With r²SCAN, we obtain for SiGe3N4O2 (space group P1) (+3% (001) biaxial strain) (remark: doubtful: two programs disagree under PBEsol) an energy relative to the unstrained cell of 17.20 meV/atom.